Computed values

ωB97X-D3(BJ) predicts that gaseous Ru(CO)4(N2)⁺ (doublet, cation of: tetracarbonyl(dinitrogen)ruthenium) has a stockholder (Hirshfeld) charge on Ru of 0.34 e, a Hirshfeld charge per carbonyl ligand of 0.13 e, a Hirshfeld charge on the dinitrogen ligand of 0.14 e, a Hirshfeld N_α − N_β for the Ru atom of 0.85, a Hirshfeld spin density on each carbonyl ligand of 0.03 and a Hirshfeld spin population on the dinitrogen ligand of 0.04.
ωB97X-D3(BJ) gives gaseous Ru(CO)4(thf) (name: tetracarbonyl(tetrahydrofuran)ruthenium) a stockholder (Hirshfeld) charge on Ru of 0.17 e, a lowest carbonyl ligand Hirshfeld charge q(CO) of -0.12 e, a highest Hirshfeld charge on any carbonyl ligand of -0.06 e and a Hirshfeld charge on the tetrahydrofuran ligand of 0.21 e.
ωB97X-D3(BJ) gives gaseous Ru(OH)4 (name: tetrahydroxoruthenium) a stockholder (Hirshfeld) charge on Ru of 0.75 e, a lowest Hirshfeld charge on a single hydroxo ligand of -0.25 e and a max q_Hirshfeld(OH ligand) of -0.16 e.
ωB97X-D3(BJ) predicts that gaseous RuBr⁻ (quintet, anion of: ruthenium monobromide) has a stockholder (Hirshfeld) charge on Ru of -0.48 e, a stockholder (Hirshfeld) charge on Br of -0.52 e, a Hirshfeld N_α − N_β for the Ru atom of 3.83 and a Hirshfeld N_α − N_β for the Br atom of 0.17.
ωB97X-D3(BJ) predicts that gaseous RuO2Br⁺ (triplet, cation of: bromodioxoruthenium) (remark: a ground state's spin is unsure) has a stockholder (Hirshfeld) charge on Ru of 1.00 e, a Hirshfeld net atomic charge on each oxygen of -0.12 e, a stockholder (Hirshfeld) charge on Br of 0.24 e, a Hirshfeld N_α − N_β for the Ru atom of 1.15, a Hirshfeld spin population on each O atom of 0.18 and a Hirshfeld N_α − N_β for the Br atom of 0.49.
ωB97X-D3(BJ) predicts that gaseous Ru(acac)2⁻ (doublet, anion of: bis(acetylacetonato)ruthenium) has a stockholder (Hirshfeld) charge on Ru of 0.14 e, a Hirshfeld charge on each acetylacetonato ligand of -0.57 e, a Hirshfeld N_α − N_β for the Ru atom of 1.00 and a Hirshfeld spin population on each acetylacetonato ligand of 0.00.
ωB97X-D3(BJ) gives gaseous RuClBr3⁻ (quartet, anion of: tribromochlororuthenium) (remark: a ground state's spin is unsure) a stockholder (Hirshfeld) charge on Ru of 0.32 e, a stockholder (Hirshfeld) charge on Cl of -0.33 e, a Hirshfeld net atomic charge on each bromine of -0.33 e, a Hirshfeld N_α − N_β for the Ru atom of 2.44, a Hirshfeld N_α − N_β for the Cl atom of 0.15 and a Hirshfeld spin population on each Br atom of 0.14.
ωB97X-D3(BJ) gives gaseous RuH⁻ (triplet, anion of: ruthenium monohydride) a stockholder (Hirshfeld) charge on Ru of -0.77 e, a stockholder (Hirshfeld) charge on H of -0.23 e, a Hirshfeld N_α − N_β for the Ru atom of 2.01 and a Hirshfeld N_α − N_β for the H atom of -0.01.
ωB97X-D3(BJ) gives gaseous Ru(EtCp)Et(CO) (name: carbonyl(ethyl)(ethylcyclopentadienyl)ruthenium) a stockholder (Hirshfeld) charge on Ru of 0.29 e, a Hirshfeld group charge of the ethyl-substituted Cp ligand of -0.07 e, a Hirshfeld charge on the ethyl group of -0.09 e and a sum of Hirshfeld atomic charges over the CO ligand of -0.13 e.
ωB97X-D3(BJ) predicts that gaseous RuH2(CO)3⁺ (doublet, rearranged, cation of: tricarbonyldihydridoruthenium) has a stockholder (Hirshfeld) charge on Ru of 0.42 e, a Hirshfeld net atomic charge on each hydrogen of 0.07 e, a Hirshfeld N_α − N_β for the Ru atom of 0.97 and a Hirshfeld spin population on each H atom of 0.01.
ωB97X-D3(BJ) predicts that gaseous RuBr3⁺ (triplet, cation of: ruthenium tribromide) (remark: a ground state's spin is unsure) has a stockholder (Hirshfeld) charge on Ru of 0.54 e, a Hirshfeld net atomic charge on each bromine of 0.15 e, a Hirshfeld N_α − N_β for the Ru atom of 1.43 and a Hirshfeld spin population on each Br atom of 0.19.
ωB97X-D3(BJ) predicts that gaseous RuI (name: ruthenium monoiodide) has a stockholder (Hirshfeld) charge on Ru of 0.27 e, a stockholder (Hirshfeld) charge on I of -0.27 e, a Hirshfeld N_α − N_β for the Ru atom of 2.81 and a Hirshfeld N_α − N_β for the I atom of 0.19.
ωB97X-D3(BJ) predicts that gaseous Ru(allyl)Br(CO)⁺ (doublet, cation of: (allyl)bromo(carbonyl)ruthenium) has a stockholder (Hirshfeld) charge on Ru of 0.58 e, a Hirshfeld partial charge on the allyl moiety of 0.33 e, a stockholder (Hirshfeld) charge on Br of -0.04 e, a sum of Hirshfeld atomic charges over the CO ligand of 0.12 e, a Hirshfeld N_α − N_β for the Ru atom of 0.82 and a Hirshfeld spin population on the allyl ligand of 0.02.
ωB97X-D3(BJ) predicts that gaseous Ru(MeCp) (name: (methylcyclopentadienyl)ruthenium) has a stockholder (Hirshfeld) charge on Ru of 0.23 e, a Hirshfeld (stockholder) charge of the MeCp moiety of -0.23 e, a Hirshfeld N_α − N_β for the Ru atom of 0.87 and a Hirshfeld spin population of the methylcyclopentadienyl group of 0.13.
ωB97X-D3(BJ) predicts that gaseous Ru(CO)2(PH3)⁺ (doublet, cation of: dicarbonyl(phosphine)ruthenium) has a stockholder (Hirshfeld) charge on Ru of 0.46 e, a lowest carbonyl ligand Hirshfeld charge q(CO) of 0.06 e, a highest Hirshfeld charge on any carbonyl ligand of 0.12 e, a Hirshfeld fragment charge q(phosphine) of 0.37 e, a Hirshfeld N_α − N_β for the Ru atom of 0.98 and a Hirshfeld spin density on each carbonyl ligand of 0.01.
ωB97X-D3(BJ) predicts that gaseous Ru(tBu-dad)⁻ (doublet, anion of: (1,4-di-tert-butyl-1,4-diazabutadiene)ruthenium) has a stockholder (Hirshfeld) charge on Ru of -0.05 e, a Hirshfeld charge on the 1,4-di-tert-butyl-1,4-diazabutadiene ligand of -0.96 e, a Hirshfeld N_α − N_β for the Ru atom of 0.82 and a Hirshfeld spin population on the 1,4-di-tert-butyl-1,4-diazabutadiene ligand of 0.18.